Calculated properties

HSE06 gives V_O + 2 H near the a-SiO₂/a-InGaZnO₄ interface (5.6 Å from interface 2 on the amorphous SiO₂ side) (remark: one site in one model; not checked against measurements) a binding energy (positive if bound) relative to 2 free H atoms (charge +2 before and after) of 3.89 eV and a binding energy (positive if bound) relative to 2 free H atoms (charge 0 before and after) of 5.08 eV.
rev-vdW-DF2 predicts that cyclo[CCHCHCHCCHCHCH]* on Rh(100) has a shortest bond from adsorbate C to surface Rh of 2.02 Å and a longest C-C bond length within the adsorbate of 1.48 Å.
PBEsol on HSE06 geometries gives a substitutional Cr impurity at the Hf site (Cr_Hf) in hafnium zirconium oxide HfZrO₄ (space group No. 7) (polar orthorhombic phase, Hf and Zr in alternate (001) planes, charge -2, spin 2, about C1 symmetry, nucleus: Zr with 7 O at 2.05 to 2.24 Å, 3.39 Å from the atom with the most spin) (remark: hardly checked against measurements for such a metal; the isotropic part lacks core polarization) an axial ⁹¹Zr hyperfine coupling b (A∥ = a + 2b) of -0.15 MHz.
r2SCAN on HSE06 geometries gives Al on C's site next to interstitial C in C (space group Fd-3m) (charge 0, spin 1/2, about C1 symmetry, nucleus: C with 4 C at 1.52 to 1.56 Å, 2.26 Å from the atom with the most spin) a net spin on the atom (in its Voronoi cell) of 0.035 electrons.
r2SCAN ΔSCF on r2SCAN+rVV10 geometries predicts that a C atom (in a molecule with no bond to the surface; bonded to 2 H, O and C; one of 3 alike) of intact adsorbed (3-aminopropyl)triethoxysilane on OH-terminated α-cristobalite SiO₂(101) bearing 4.9 single Si–OH groups per square nanometer (areal coverage of 0.61 per square nanometer) (remark: not checked against measurements) has a core-level C 1s binding-energy shift (relative to C bonded to 2 H, O and C in gaseous APTES) of 0.37 eV and an initial-state part of the C 1s shift (relative to C bonded to 2 H, O and C in gaseous APTES) of 0.73 eV.
HSE06 ΔSCF on r2SCAN geometries predicts that an O atom (neighbours Ga at 1.83 Å (which has 3 O), Ga at 1.84 Å (4 O), Zn at 2.05 Å (4 O); 2.84 Å from the defect) at interstitial H (charge -1; as H on metal; nearest metals Ga at 1.6 Å, Zn at 2.1 Å, Zn at 2.8 Å, Ga at 2.9 Å and Zn at 3.5 Å) in amorphous Ga-Zn oxide (Ga:Zn = 2:1) (remark: not checked against measurements; a learned potential made the glass; usually not the lowest form at this charge; includes a lasting rearrangement of the glass; without the cell's charged background, about 0.2 eV higher per unit of positive charge) has a core-level O 1s binding-energy shift (relative to its element's mean in the defect-free film) of -0.35 eV.
LAK on r2SCAN geometries predicts that an In atom (neighbours O at 2.08, 2.09, 2.12, 2.20 and 2.33 Å; nearest metal Zn at 2.94 Å; 7.58 Å from the defect) at an O vacancy holding one H (charge 0; as H on metal; the missing O was bonded to 2 In and 2 Zn; nearest metals Zn at 1.7 Å, Zn at 1.8 Å, Ga at 2.7 Å, In at 2.7 Å and Ga at 3.3 Å) in a-InGaZnO₄ model prepared by cooling at 270 K/ps (remark: not checked against measurements; a learned potential made the glass; it may ionize in a larger cell; the isotropic part lacks core polarization; this form is never the stable one in HSE06) has an isotropic ¹¹⁵In hyperfine coupling of 77.5 MHz, a principal ¹¹⁵In hyperfine value (smallest in size) of 76.4 MHz, a principal ¹¹⁵In hyperfine value (middle in size) of 76.6 MHz and a principal ¹¹⁵In hyperfine value (largest in size) of 79.5 MHz.
optB88-vdW//rev-vdW-DF2 predicts that Pt(CH₃)₂(CO)₂* → Pt(CH₂)(CH₃)(CO)₂* + H* on Pt(111) (remark: the same calculation in rev-vdW-DF2 missed its lab check) has an activation barrier from the adsorbed reactant of 1.03 eV and an energy of the transition state relative to the gas-phase reactant of -1.71 eV.
HSE06 gives an O atom (bonded to 1 Si at 1.60 Å and 1 Al at 1.67 Å with an angle of 140°; bonded to the added Al; 3.7 Å into the amorphous SiO2 from the interface) at a Si dangling bond (backed by three O) with Al in place of the Si (charge 0; 3.2 Å into the amorphous SiO2 from the interface) in a stack of SiO2 on Si(001) (remark: one small model of the interface) an intrinsic-atomic-orbital (IAO) charge of O (ground state) of -0.95 e.
rev-vdW-DF2//r2SCAN+rVV10 gives the reaction O-H* + Ti(NMe2)4 → O-Ti(NMe2)3* + HNMe2 (first ligand exchange) on hydroxylated MgO(111), with 13.1 bridging OH per nm² (simulation box cross-sectional area: 0.91 nm2) (remark: r2SCAN+rVV10 missed its lab check on barriers; a higher saddle may lie on the way; crowded by its periodic images) an activation barrier (from the adsorbed state) of 0.85 eV, a transition-state energy (relative to the separated reactants) of 0.13 eV, a reverse barrier (from the adsorbed products) of 1.09 eV and an overall barrier (largest rise from any state to a later one, desorption included) of 0.85 eV.
r2SCAN with HSE06 band edges gives a substitutional K impurity at the Ga site (K_Ga) in gallium aluminum phosphide Ga₃AlP₄ (space group No. 215) (alloy with ordered site occupancies) (remark: such peaks were too low in GaN) an emission peak if radiative (hole capture at charge -2) of 1.09 eV.
HSE06 on r2SCAN geometries predicts that an In atom (bonded to 6 O at 2.07 to 2.31 Å) in In-Ga-O in the amorphous phase (In:Ga at. ratio 2:1) (non-defective cell, melt-quench realization 4) (remark: such values missed their lab check, which had only other elements; a learned potential made the glass) has a quadrupole coupling C_Q of ¹¹⁵In of 165 MHz.